First-principles data

Calculations on Tl2CaGeS4 [I-42m] with r2SCAN+SOC yield a volume of 25.7 Å^3/atom.